Simulation summary

When C substituting for O adjacent to Nb substituting for Zr in monoclinic zirconium(IV) oxide (P2$_1$/c, #14) (charge -2, spin 1/2, on the O site with 4 Zr at a mean 2.21 Å, about C1 symmetry, nucleus: Zr with 6 O at 2.08 to 2.30 Å and 1 C at 2.15 Å, 3.3 Å from the atom with the most spin) is calculated with DD-PBE0 on HSE06 geometries (remark: hardly checked against measurements for such a metal; the isotropic part lacks core polarization), the axial hyperfine parameter b of ⁹¹Zr (defined by A∥ = a + 2b) is 0.42 MHz.
We ran HSE06 on F substituting for O adjacent to Ga substituting for Hf in hafnium zirconate (Pc, #7) (polar orthorhombic phase, Hf and Zr in alternate (001) planes, charge -1, spin 1/2, on the O site with 2 Hf and 1 Zr at a mean 2.11 Å, about C1 symmetry, nucleus: Zr with 7 O at 2.01 to 2.30 Å, 3.45 Å from the atom with the most spin) (remark: this charge is never the stable one; the isotropic part lacks core polarization) and found that its axial hyperfine parameter b of ⁹¹Zr (defined by A∥ = a + 2b) is -0.81 MHz.